Simulation summary

r2SCAN+rVV10 run on Cs2AuH [Cmcm, #63] finished: gap slope with pressure = -179 meV/GPa, theoretical gap slope with log volume = 2.25 eV, theoretical least direct gap slope with log volume = 2.23 eV, hydrostatic bulk modulus = 12.6 GPa
r2SCAN+rVV10 run on La3AlVSe7 [P63] finished: gap slope with pressure = 12.6 meV/GPa, theoretical gap slope with log volume = -0.67 eV, theoretical least direct gap slope with log volume = -0.64 eV, log moment slope with log volume = 0.14, hydrostatic bulk modulus = 53.2 GPa
DFT (r2SCAN) run on Zn2SeS [P-4m2, #115] finished: gap slope with pressure = 56.4 meV/GPa, theoretical gap slope with log volume = -4.04 eV, theoretical least direct gap slope with log volume = -4.04 eV, hydrostatic bulk modulus = 71.6 GPa
r2SCAN+rVV10 run on Zn3InAlSe6 [R3, #146] finished: gap slope with pressure = 53.8 meV/GPa, theoretical gap slope with log volume = -2.54 eV, theoretical least direct gap slope with log volume = -2.54 eV, hydrostatic bulk modulus = 47.2 GPa
DFT (r2SCAN) run on lanthanum oxynitrate (LaO(NO3)) [Pmmn, #59] finished: gap slope with pressure = -40.6 meV/GPa, theoretical gap slope with log volume = 3.06 eV, theoretical least direct gap slope with log volume = 2.77 eV, hydrostatic bulk modulus = 75.4 GPa
DFT (r2SCAN) run on La2Zr2O5S2 [I4/mmm] finished: gap slope with pressure = -16.0 meV/GPa, theoretical gap slope with log volume = 2.05 eV, theoretical least direct gap slope with log volume = 2.03 eV, hydrostatic bulk modulus = 128 GPa
r2SCAN+rVV10 run on Ti2Se9 [P-1, #2] finished: gap slope with pressure = -48.5 meV/GPa, theoretical gap slope with log volume = 0.76 eV, theoretical least direct gap slope with log volume = 0.59 eV, hydrostatic bulk modulus = 15.7 GPa
r2SCAN+rVV10 run on ZnC2H6 [P2_1/c, #14] finished: gap slope with pressure = -105 meV/GPa, theoretical gap slope with log volume = 1.12 eV, theoretical least direct gap slope with log volume = -0.20 eV, hydrostatic bulk modulus = 10.7 GPa
DFT (r2SCAN) run on Na4Ga3Ge3O12I sodalite finished: gap slope with pressure = 78.7 meV/GPa, theoretical gap slope with log volume = -4.55 eV, theoretical least direct gap slope with log volume = -4.57 eV, hydrostatic bulk modulus = 57.8 GPa
DFT (r2SCAN) run on CuCd(SeO3)2 [P2_1/c, #14] finished: gap slope with pressure = -6.4 meV/GPa, theoretical gap slope with log volume = 0.25 eV, theoretical least direct gap slope with log volume = 0.23 eV, log moment slope with log volume = 0.05, hydrostatic bulk modulus = 38.6 GPa
r2SCAN+rVV10 run on C14H12CuN4O4 [P2_1/c, #14] finished: gap slope with pressure = -15.3 meV/GPa, theoretical gap slope with log volume = 0.24 eV, theoretical least direct gap slope with log volume = 1.25 eV, hydrostatic bulk modulus = 15.7 GPa
DFT (r2SCAN) run on Y4C7 [P2_1/c, #14] finished: gap slope with pressure = -11.7 meV/GPa, theoretical gap slope with log volume = 1.38 eV, theoretical least direct gap slope with log volume = 1.42 eV, hydrostatic bulk modulus = 117 GPa
r2SCAN+U run on Fe4(PO4)3(OH)3 [C2/c, #15] finished: gap slope with pressure = 14.2 meV/GPa, theoretical gap slope with log volume = -1.20 eV, theoretical least direct gap slope with log volume = -1.43 eV, log moment slope with log volume = 0.04, hydrostatic bulk modulus = 84.7 GPa
r2SCAN+rVV10 run on V2Mo2O11 [R-3m] finished: gap slope with pressure = 9.0 meV/GPa, theoretical gap slope with log volume = -0.46 eV, theoretical least direct gap slope with log volume = -0.58 eV, hydrostatic bulk modulus = 51.3 GPa
r2SCAN+rVV10 run on Ba4BiI5 [Immm, #71] finished: gap slope with pressure = -88.6 meV/GPa, theoretical gap slope with log volume = 1.70 eV, theoretical least direct gap slope with log volume = 1.70 eV, hydrostatic bulk modulus = 19.2 GPa
DFT (r2SCAN) run on matlockite-type barium chloride fluoride [P4/nmm, #129] finished: gap slope with pressure = -28.5 meV/GPa, theoretical gap slope with log volume = 1.33 eV, theoretical least direct gap slope with log volume = 1.33 eV, hydrostatic bulk modulus = 46.7 GPa [observed: bulk modulus = 62 GPa]